Compound	Symmetry	System	Method	Remark	Result
zincblende boron arsenide	-	substitutional C impurity at the B site, neutral, 1 unpaired electron	HSE06	rough, as its electronic state depends on the k-points	C-As bond length (4 nearest As atoms) 2.06 Å
bulk PdCl2	Pnnm	etch reaction PdCl2(s) + 2 NH3(g) → PdCl2(NH3)2(g)	RPBE//r2SCAN+rVV10	only r2SCAN+rVV10 has a lab check's verdict	overall reaction energy per atom removed -1.40 eV
low quartz (silica)	-	substitutional Hf impurity at the Si site complexed with an O vacancy defect, charge -1, spin 1/2, about C1 symmetry, nucleus: O with 2 Si at 1.61 to 1.62 Å, 3.5 Å from the atom with the most spin	HSE06	a lower, rearranged state exists	smallest-magnitude principal value of the ¹⁷O hyperfine tensor -16.0 MHz; ¹⁷O HFC principal value A$_{ii}$ (second largest in magnitude) -16.1 MHz; ¹⁷O A-tensor eigenvalue of largest magnitude -19.2 MHz; core-polarization contribution to the ¹⁷O isotropic hyperfine coupling constant 0.39 MHz
bare InP (110) surface	-	reaction AsH2C(CH3)3(g) → AsHC(CH3)3* + H* (dissociative adsorption; AsHC(CH3)3 goes to the In atom and H to the P atom) at two bonded surface atoms (bare In and bare P), 1.47 nm² cell	HSE06-D3(BJ)//r2SCAN+rVV10	not checked against measurements	pre-reaction adsorption energy (negative = energetically favorable) -1.23 eV; product energy relative to the isolated reactants -1.35 eV
GaAs (space group F-43m) doped with 6.9×10²⁰ cm⁻³ Se occupying 3.12% of the As sublattice	-	periodic array of neutral dopants, at the undoped r2SCAN lattice, no spin-orbit coupling	r²SCAN	not checked against measurements	relative band velocity at E$_F$ (doped/undoped, with the dopant-array band-folding correction) 0.97; Bloch spectral weight of the unfolded band at the Fermi level E$_F$ 88 %; Se character of the band at the Fermi surface 3.7 %; projection of the pristine host band onto the atom the dopant replaces, at the Fermi surface 1.2 %
reaction IrCp(CO)2* → Ir(cyclo[CCHCHCHCH])(CO)2* + H* on Ir(111)	-	-	rev-vdW-DF2	this method puts whole depositions too far uphill	energy change of the surface reaction, each species adsorbed on its own -0.34 eV
the gas-phase dissociative ionization e⁻ + SiHF2I → SiF2I⁺ + H + 2 e⁻	-	-	r2SCAN-D4//ωB97X-D3(BJ)	not checked against measurements	thermochemical threshold E$_{th}$(0 K) 12.00 eV
fluorinated (010)-oriented beta-phase Ga$_2$O$_3$, fluorine areal density 11.6×10¹⁴ cm⁻²	-	reaction Ga(SCH3)2* + F* + CH3SH(g) → Ga(SCH3)3* + HF(g) at a top Ga atom (originally bonded to 3 F and 2 O), 1.37 nm² cell	RPBE//r2SCAN+rVV10	not checked against measurements; a state may be metastable; the surface is metastable, as it has a lower form	reaction energy of ligand uptake 0.87 eV
the gas-phase dissociative ionization e⁻ + RuCl2Br → RuCl2⁺ + Br + 2 e⁻	-	-	CCSD(T)//ωB97X-D3(BJ)	not checked against measurements	thermochemical threshold E$_{th}$(0 K) 11.66 eV
V_O in a-InGaZnO$_4$ (cooling rate 3 K/ps)	-	168-atom sample no. 2	HISS	a learned potential made the glass; not checked against measurements; corrected for the glass's own relaxation	activation energy for long-range migration out of the deepest trap site, charge +2 1.90 eV
H at an interstitial site in amorphous In-Ga oxide (In:Ga = 1:5 at. ratio)	-	mean over samples	DD-PBE0 + transition-state theory with r2SCAN prefactors	a learned potential made the glass; the activation energy is too high, to judge by measurements	effective activation energy of defect diffusion, charge state +1, 100 to 400 °C 1.40 eV
Ni-terminated δ-Ni$_2$Si(100) with Cu substituted for one Si atom 0.6 Å below the surface	-	axes b < a < c	rev-vdW-DF2	this method missed its lab check on pure metals	E$_{segr}$ from a like site at 3.5 Å depth to this site (negative if exothermic) 0.31 eV
V_O + 2 H near the a-Al$_2$O$_3$/a-InGaZnO$_4$ interface	-	1.5 Å into the amorphous InGaZnO4 from interface 1	HISS	one site in one model; one charge is only metastable; the glass itself may hold the carrier; the passivant doesn't stay bonded at the defect; includes a wider rearrangement of the stack; the same calculation in HSE06 missed its lab check	E$_t$ − E$_v$ (+4/+3), a-InGaZnO$_4$ 4.49 eV
Sn-doped tetragonal Hf$_{0.5}$Zr$_{0.5}$O$_2$ (P42/nmc) with 37.5% of the cation sites substituted	-	stress-free, one quasi-random Sn12Hf10Zr10O64 cell	r2SCAN+rVV10	not checked against measurements; the tetragonal cell is distorted, and is tetragonal only on average; the cell is held, and may deform if free	mean electronic dielectric constant 4.67
dissociative attachment process e + AlHF$_2$ → H + AlF$_2$⁻ in the gas phase	-	-	CCSD(T)//ωB97X-D3(BJ)	not checked against measurements	thermochemical threshold E$_{th}$(0 K) 1.67 eV
MoO$_2$Cl$_2$ adsorbed on H-terminated Si(110), with one H on each top Si atom	-	coverage 0.80 per nm², intact	r2SCAN+rVV10	at best metastable, as a reacted form is lower in r2SCAN+rVV10	q$_{ads}$ (Bader, net) -0.03 e; vacuum-level change caused by the adsorbate 0.19 eV
gaseous PO2Br	-	name: bromodioxophosphorus	CCSD(T)//ωB97X-D3(BJ)	not checked against measurements	vertical IE 11.91 eV; adiabatic ionization potential 11.83 eV; E(neutral) − E(anion) with both at the neutral equilibrium geometry 0.76 eV; electron affinity (adiabatic) 2.22 eV; anion vertical detachment energy 3.40 eV
gas-phase dissociative ionization e⁻ + 1,3-C4H6 → CH2CHCCH2 + H⁺ + 2 e⁻	-	parent molecule: 1,3-butadiene	CCSD(T)//ωB97X-D3(BJ)	-	thermochemical threshold E$_{th}$(0 K) 17.91 eV
Ge (germanium)	-	O substitutional, neutral, O relaxed off the site, 1e20 defects/cm³	HSE06 (partly with r2SCAN force constants) + T-matrix and Boltzmann transport	the same calculation in r2SCAN missed its lab check; from a small supercell, whose images affect the defect strongly; rough, as an atom is too loosely held to be harmonic; rough, as it relaxed to another structure than r2SCAN's; that move may be an artifact of one k-point; rough, as its distortion may be an artifact of one k-point	lattice thermal conductivity κ$_L$ at 300 K in the mass-only approximation for defect scattering 57.7 W m-1 K-1; κ$_{lat}$ at 300 K with the defect modeled as a pure force-constant perturbation 18.5 W m-1 K-1
AlN(10-10), with one NH2 on each top Al and one H on each top N	-	band of the N-C stretch of CH2 bonded to C and N (mixed with the N-C stretch of CH3 bonded to N; skeletal bend at Hf bonded to five N; one mode per cell) at the reacting site after the step N-H* + Hf(NEtMe)4 → N-Hf(NEtMe)3* + HNEtMe, 0.9 nm² cell	PBEsol	the product may have lower forms	harmonic frequency 1165 cm^-1
the gas-phase reaction TiCp(OMe)3 + H2 → TiH(OMe)3 + CpH	-	-	ωB97M(2)//PBE0-D3(BJ)	not checked against measurements	enthalpy of activation at 298 K (one step, relative to separated reactants) 207.9 kJ mol⁻¹
formation of C2* and adsorbed atomic carbon from CCC* on silicon-terminated IrSi(011) in the b < a < c cell setting	-	-	rev-vdW-DF2	this method missed its lab check	E$_{TS}$ − E$_{IS}$, with the adsorbed reactant as initial state 1.75 eV
WF$_7$⁻ (aq)	-	capped octahedral, singlet	B3LYP-D4/C-PCM with 12 explicit outer waters	-	W–F bond length (avg.) 1.907 Å; count of donated hydrogen bonds to outer-sphere water 0.00; H-bond count with outer waters (solute as acceptor) 3
OH-terminated 4H-SiC(0001) (one OH per surface Si atom)	-	reaction O-H* + MoOCl4 → O-MoOCl3* + HCl, 0.98 nm² cell	rev-vdW-DF2//r2SCAN+rVV10	r2SCAN+rVV10 missed its lab check on barriers; a higher saddle may lie on the way; on the hexagonally stacked one of this polytype's two terraces	energy of the transition state with respect to the separated reactants 0.71 eV